Simulation summary

Cr3Pt7 (C2/m, no. 12) by HSE (remark: doubtful: it includes the strain energy of another functional's geometry) → energy of formation -0.36 eV/atom